First-principles data

crystal; space group; theory; formation energy [eV/atom]
monoclinic CoGeNiSi; P21/m; DFT (PBE); -0.40
monoclinic O6Si2Zr; C2; SevenNet-l3i5+D3(BJ) (machine-learned potential); -2.90